Simulation summary

With r2SCAN+rVV10, we obtain for Ni23Ge6Se4 (space group Cm) a calculated density of 8.61 g/cm³, an energy relative to competing phases of 6 meV per atom, a crystal binding energy relative to isolated atoms of 4.77 eV per atom and a DOS at the Fermi level of 0.34 per eV per atom.
Calculations on cubic MgTiPt6 (space group Fm-3m, #225) with r2SCAN yield a calculated density of 17.13 g/cm³, an energy relative to competing phases of 12 meV per atom, a crystal binding energy relative to isolated atoms of 5.87 eV per atom and a DOS at the Fermi level of 0.65 per eV per atom.
With r2SCAN, we obtain for rhombohedral Hf2N (space group R-3m, #166) a calculated density of 13.26 g/cm³, an energy relative to competing phases of 99 meV per atom, a crystal binding energy relative to isolated atoms of 7.10 eV per atom and a DOS at the Fermi level of 0.44 per eV per atom.
With r2SCAN, we obtain for cubic Ti3WC3N (space group Pm-3m, #221) a calculated density of 7.86 g/cm³, an energy relative to competing phases of 33 meV per atom, a crystal binding energy relative to isolated atoms of 7.23 eV per atom and a DOS at the Fermi level of 0.34 per eV per atom.
Calculations on tetragonal Ta4Nb4NiBeSi2 (space group P4, #75) with r2SCAN yield a calculated density of 10.76 g/cm³, an energy relative to competing phases of 19 meV per atom, a crystal binding energy relative to isolated atoms of 6.74 eV per atom and a DOS at the Fermi level of 0.71 per eV per atom.
With vdW-DF-cx, we obtain for tetragonal Rb2Na4Ba6Sr3Te12 (space group P4/mmm, #123) a calculated density of 4.58 g/cm³ and an energy relative to competing phases of 37 meV per atom.
With r2SCAN, we obtain for trigonal CoIr (space group P-3m1, #164) a calculated density of 16.31 g/cm³, an energy relative to competing phases of 64 meV per atom, a crystal binding energy relative to isolated atoms of 5.86 eV per atom and a DOS at the Fermi level of 1.03 per eV per atom.
Calculations on monoclinic NiHf(BO3)2 (space group C2/c, #15) with r2SCAN+U yield a calculated density of 6.64 g/cm³ and an energy relative to competing phases of 28 meV per atom.
Calculations on cubic Cu3Hf2Ta2O12 (space group Pn-3, #201) with r2SCAN+U yield a calculated density of 8.30 g/cm³ and an energy relative to competing phases of 12 meV per atom.
Calculations on Ta7Hg2C6 (space group P-3m1) with r2SCAN yield a calculated density of 14.85 g/cm³, an energy relative to competing phases of 71 meV per atom, a crystal binding energy relative to isolated atoms of 7.37 eV per atom and a DOS at the Fermi level of 0.35 per eV per atom.
With r2SCAN+rVV10, we obtain for triclinic Sm4(HO2)(SeO4)4(OH)3·4H2O (space group P1, #1) a calculated density of 4.41 g/cm³ and an energy relative to competing phases of 22 meV per atom.
With r2SCAN+rVV10, we obtain for rhombohedral ordered Hf0.75Zr0.25S2 (space group R-3m, #166) a calculated density of 5.35 g/cm³, an energy relative to competing phases of 10 meV per atom and a crystal binding energy relative to isolated atoms of 6.01 eV per atom.
Calculations on Ni13Pd3B (space group R-3m) with r2SCAN yield a calculated density of 9.57 g/cm³, an energy relative to competing phases of 90 meV per atom, a crystal binding energy relative to isolated atoms of 4.63 eV per atom and a DOS at the Fermi level of 1.11 per eV per atom.
Calculations on trigonal TlAs (space group P-3m1, #164) with r2SCAN+rVV10 yield a calculated density of 8.58 g/cm³, an energy relative to competing phases of 47 meV per atom, a crystal binding energy relative to isolated atoms of 2.68 eV per atom and a DOS at the Fermi level of 0.31 per eV per atom.
Calculations on orthorhombic Mg5Cr7O16 (space group C2221, #20) with r2SCAN+U yield a calculated density of 4.24 g/cm³ and an energy relative to competing phases of 9 meV per atom.
Calculations on monoclinic PdGaGeIr2SiTe3 (space group P21/c, #14) with rev-vdW-DF2 yield a calculated density of 9.47 g/cm³ and an energy relative to competing phases of 24 meV per atom.